DFT results

optB88-vdW//rev-vdW-DF2 run on reaction RuCp(CO)2* → RuCp(CO)* + CO* on Ru(0001) (remark: this method puts whole depositions too far uphill) finished: surface reaction energy ΔE, each adsorbate in its own cell = -0.17 eV
optB88-vdW//r²SCAN+rVV10 run on Mo(110) (clean surface), reaction Mo(PhEt)2 → Mo(PhEt)* + PhEt* (Mo(PhEt)2 = bis(ethylbenzene)molybdenum) at a full inhibitor layer of ethanol (bound by EtOH → C2H5O* + ½ H2; 5.9 per nm²), 1.54 nm² cell (remark: not checked against measurements; the inhibitors move aside, over an unknown barrier) finished: reaction energy from the separated reactants to the adsorbed products = -0.21 eV
rev-vdW-DF2//r²SCAN+rVV10 run on a-SiO2 slab with 4.1 surface OH per nm², reaction O-H* + Mo(NtBu)2(NMe2)2 → O-Mo(NtBu)2(NMe2)* + HNMe2 (Mo(NtBu)2(NMe2)2 = bis(tert-butylimido)bis(dimethylamido)molybdenum) at a full inhibitor layer of butylphosphonic acid (bound by BuPO3H2 + OH* → PC4H10O3* + H2O; 3.4 per nm²), less one molecule per cell,, 1.45 nm² cell (remark: not checked against measurements; one patch of a glass that a learned potential made; the slab has a lower form) finished: reaction energy from the separated reactants to the adsorbed products = 0.11 eV, ΔE_rxn (separated reactants → separated products) = 1.17 eV
rev-vdW-DF2 run on the reaction AlH(Cp)* → Al(Cp)* + H* on Al-terminated Al3Ti(110) (remark: this method puts whole depositions too far uphill) finished: surface reaction energy ΔE, each adsorbate in its own cell = 0.02 eV